Calculated properties

- PdNiGe2 (100) (Pmn21), 3.5 Å film: MACE-MPA-0 (machine-learned potential) specific surface energy 0.95 J/m^2